Computed values

HSE06 on r2SCAN geometries gives As on Si's site at the Frank partial of vacancy type in silicon in #227 (Burgers vector 1/3⟨111⟩, line along ⟨110⟩, fault plane (111), core structure: 5/7 ring, with every atom fourfold, one defect per 15.4 Å of line) (remark: not checked against measurements) a most stable charge state (at the core, Fermi level at mid-gap) of 1 e and a most stable charge state (in the bulk, Fermi level at mid-gap) of 1 e.

HSE06 on r2SCAN geometries predicts that interstitial Cu at the Al core of the 90° Shockley partial in AlAs in F-43m (Burgers vector 1/6⟨112⟩, line along ⟨110⟩, glide plane (111), core structure: glide set, with the double-period reconstruction, one defect per 16.1 Å of line) (remark: not checked against measurements) has a most stable charge state (at the core, Fermi level at mid-gap) of 1 e and a most stable charge state (in the bulk, Fermi level at mid-gap) of 1 e.

HSE06 on r2SCAN geometries gives Na on Zn's site at the Zn core of the 30° Shockley partial in zinc telluride in #216 (Burgers vector 1/6⟨112⟩, line along ⟨110⟩, glide plane (111), core structure: glide set, unreconstructed, one defect per 17.3 Å of line) (remark: not checked against measurements) a most stable charge state (at the core, Fermi level at mid-gap) of -1 e and a most stable charge state (in the bulk, Fermi level at mid-gap) of -1 e.

r2SCAN+rVV10 on r2SCAN geometries gives an extra Ge atom in organosilicate glass (SiCOH) with one methyl group to three Si (Fermi level at mid-gap) (remark: not checked against measurements; the glass is a bond-switching model; a higher charge may be more stable; no lower charge was tried) a most stable charge state of 0.00 e.

HSE06 on r2SCAN geometries predicts that interstitial N at the threading mixed (a+c) dislocation in aluminum nitride in #186 (1/3⟨11-23⟩(1-100) slip system, dislocation line along [0001], lowest-energy core configuration found, 1 defect per 10.0 Å of dislocation length) (remark: not checked against measurements) has a most stable charge state (at the core, Fermi level at mid-gap) of -1 e, a most stable charge state (in the bulk, Fermi level at mid-gap) of -1 e, a transition level above the bulk valence band (+2/0, at the core) of 1.78 eV, a transition level above the bulk valence band (0/-1, at the core) of 2.05 eV, a transition level above the bulk valence band (-1/-2, at the core) of 3.89 eV and a transition level above the bulk valence band (-2/-3, at the core) of 3.90 eV.

HSE06 on r2SCAN geometries gives As on Ge's site at the perfect screw dislocation in germanium in #227 (Burgers vector 1/2⟨110⟩, line along ⟨110⟩, core structure: glide set, reconstructed with a double period, one defect per 16.1 Å of line) (remark: not checked against measurements; an electronic state is unsure) a most stable charge state (at the core, Fermi level 48% of the way up the gap) of 0.00 e, a most stable charge state (in the bulk, Fermi level 48% of the way up the gap) of 1 e and a transition level above the bulk valence band (+1/0, at the core) of 0.33 eV.

DD-PBE0 on r2SCAN geometries gives In interstitial in a-La2O3 (midgap Fermi level) (remark: not checked against measurements; a learned potential made the glass; this method may prefer other sites) a most stable charge state of 1 e.

PBEsol on r2SCAN geometries predicts that an extra Zn atom in amorphous MgSiO3 (Fermi level at mid-gap) (remark: not checked against measurements; a learned potential made the glass) has a most stable charge state of 2 e.

HSE06 on r2SCAN geometries predicts that the N vacancy at the threading edge (a-type) dislocation in gallium nitride in #186 (Burgers vector 1/3⟨11-20⟩, line along [0001], glide plane (1-100), core structure: 8 ring, one defect per 10.4 Å of line) (remark: not checked against measurements) has a most stable charge state (at the core, Fermi level at mid-gap) of 1 e, a most stable charge state (in the bulk, Fermi level at mid-gap) of 1 e, a transition level above the bulk valence band (+1/-1, at the core) of 1.81 eV, a transition level above the bulk valence band (+3/+1, in the bulk) of 0.42 eV and a transition level above the bulk valence band (+1/0, in the bulk) of 3.10 eV.

PBEsol on r2SCAN geometries predicts that Ti interstitial in a-Al3O3N (midgap Fermi level) (remark: not checked against measurements; a learned potential made the glass) has a most stable charge state of 4 e.

HSE06 on r2SCAN geometries predicts that interstitial Na at the Si core of the basal 90° Shockley partial in silicon carbide in #186 (4H polytype, Burgers vector 1/3⟨1-100⟩, line along ⟨11-20⟩, glide plane (0001), core structure: glide set, with the single-period reconstruction, one defect per 12.3 Å of line) (remark: not checked against measurements) has a most stable charge state (at the core, Fermi level at mid-gap) of 1 e, a most stable charge state (in the bulk, Fermi level at mid-gap) of 1 e and a transition level above the bulk valence band (+1/0, at the core) of 2.53 eV.

HSE06 on r2SCAN geometries gives the As vacancy at the As core of the Lomer edge dislocation in gallium arsenide in #216 (Burgers vector 1/2⟨110⟩, line along ⟨110⟩, glide plane (001), core structure: 5/7 ring, one defect per 16.0 Å of line) (remark: not checked against measurements; the crystal between the cell's cores is strongly sheared) a most stable charge state (at the core, Fermi level 47% of the way up the gap) of -1 e, a most stable charge state (in the bulk, Fermi level 47% of the way up the gap) of 1 e, a transition level above the bulk valence band (+3/+1, in the bulk) of 0.08 eV, a transition level above the bulk valence band (+1/-1, in the bulk) of 0.80 eV and a transition level above the bulk valence band (-1/-3, in the bulk) of 1.13 eV.

DD-PBE0 on r2SCAN geometries predicts that an extra Ge atom in organosilicate glass (SiCOH) with CH2 as a quarter of its bridges (Fermi level at mid-gap) (remark: not checked against measurements; the glass is a bond-switching model; no lower charge was tried) has a most stable charge state of 0.00 e.